Computed values

At the r²SCAN+rVV10 level, the (101) surface of GeVTe3 (P-1) (ending in Te over Ge) shows a work function of 4.97 eV.